When the CuInTeS (001) surface (space group I212121, #24) (outermost layer a half-occupied layer of Te, subsurface In, from the bulk band edges) is calculated with HSE06, the IP is 4.68 eV.
We ran r2SCAN with HSE06 band edges on the point defect In_{Mo} in Bi3InMo2O12 (space group C2/c, #15) and found that its no. of unpaired electrons for defect charge +2 is 1, its no. of unpaired electrons for defect charge 0 is 1, its no. of unpaired electrons for defect charge -1 is 0.00, its no. of unpaired electrons for defect charge -2 is 1 and its no. of unpaired electrons for defect charge -3 is 0.00.
We ran r2SCAN+rVV10 on the AlGeTe3 (10-13) surface (space group P-31m, #162) (outermost layer Te, subsurface Te, a half-occupied layer of Ge, Te, Al, Te and Te, from the bulk band edges) and found that its IP is 5.55 eV.
When the Sr2AlGeP (001) surface (space group P21/m, #11) (outermost layer Sr, subsurface Ge) is calculated with r2SCAN+rVV10, the shift of the outer Sr atoms toward the vacuum, relative to the slab midplane is -0.20 Å.
When the (102) surface of Sc2GeS4 (space group Pnma) (ending in Ge over 2 S, from the bulk band edges) is calculated with HSE06, the EA is 4.36 eV.
We ran r2SCAN with HSE06 band edges on the point defect V_{Ag} in AgCu2PS4 (space group Pmn21, #31) (at the chemical potential limit most favorable to the defect) and found that its defect formation energy ΔHD,q (q = 0, EF = EV) is 0.50 eV and its defect formation energy ΔHD,q (q = -1, EF = EV) is 0.61 eV.
When the neutral point defect V_{La} in La4Ga2O9 (space group P21/c, #14) (Wyckoff position 4e at (0.17, 0.62, 0.57), La-rich limit) is calculated with r²SCAN, the formation enthalpy is 12.57 eV.
When InSnF3 (space group Cm, #8) is calculated with r2SCAN+rVV10, the out-of-plane distance between a layer's outermost nuclei is 2.81 Å, the basal spacing of the crystal is 5.21 Å and the shortest interlayer contact distance d_min is 3.66 Å.